Calculated properties

Ta6NbPt (Amm2)
functional: r²SCAN
ρλ along the worst axis: 12.5 ×10⁻¹⁶ Ω m²

tetragonal SrRuSb2 (P4/nmm)
functional: r2SCAN+rVV10
interband contribution to ε2 at 0.5 eV: 6.8
interband contribution to ε2 at 0.75 eV: 12
interband contribution to ε2 at 1 eV: 16
interband contribution to ε2 at 1.25 eV: 23
interband contribution to ε2 at 1.5 eV: 23
interband contribution to ε2 at 2 eV: 11

rhombohedral SrPd4Cu2Ga (R-3m)
functional: r²SCAN
interband contribution to ε2 at 3 eV: 8.6
interband contribution to ε2 at 5 eV: 4.8

tetragonal AgAu4Zn2 (I4/mmm)
functional: r²SCAN
Ag 4d partial density of states at the Fermi level per eV per Ag atom: 0.050
Au 5d partial density of states at the Fermi level per eV per Au atom: 0.11
Zn 3d partial density of states at the Fermi level per eV per Zn atom: 0.003

C14H8CuN6O2 (P-1)
functional: r2SCAN+rVV10
Bader partial charge averaged over Cu sites: 1.08 e
Bader partial charge averaged over C sites: 0.37 e
Bader partial charge averaged over O sites: -0.58 e
Bader partial charge averaged over N sites: -1.01 e
Bader partial charge averaged over H sites: 0.12 e

orthorhombic SrLa3MgAlO8 (Amm2)
functional: r²SCAN
Bader partial charge averaged over Sr sites: 1.58 e
Bader partial charge averaged over La sites: 2.10 e
Bader partial charge averaged over Mg sites: 1.74 e
Bader partial charge averaged over Al sites: 2.58 e
Bader partial charge averaged over O sites: -1.52 e

C13H9NOS (P21)
functional: r2SCAN+rVV10
me*: 15.00 m0

rhombohedral K3Tl5Br8 (R-3m)
functional: HSE
computed smallest valence-to-conduction band separation at the same k-point: 3.23 eV
computed band gap in the presence of spin-orbit coupling: 2.69 eV
computed minimum direct band gap with spin-orbit coupling: 2.69 eV

triclinic Zr2ON2 (P1)
functional: r2SCAN shifted to the HSE06 gap
n (λ = 589 nm, E at 49° to a): 2.69
index of refraction at 25° to the b-axis for a wavelength of 589 nm: 2.70
n at 589 nm along the indicatrix axis 34° from the crystallographic c axis: 2.73

tetragonal Al2SnTe (I-42d)
functional: r2SCAN+rVV10
rigidity modulus: 26.1 GPa
Young's modulus of elasticity: 66.4 GPa
Poisson ratio (ν): 0.27
ρ: 4.15 g/cm^3
bulk modulus (K): 48.3 GPa
universal anisotropy: 0.51

cubic Ni2CuSn (Fm-3m)
functional: r²SCAN
ρ: 9.61 g/cm^3

hexagonal LiBaPO4 (P6_3)
functional: r²SCAN
closest P–O contact distance: 1.54 Å
closest Li–O contact distance: 1.89 Å
closest Ba–O contact distance: 2.77 Å